DFT results

[r²SCAN+rVV10 shifted to the HSE06 gap] La4N2Se3 (No. 15): refractive index n for 589 nm light polarised at 44° to the c axis = 2.72, index of refraction along b at a wavelength of 589 nm = 2.79, RI at 589 nm (vibration direction 44° from a) = 2.81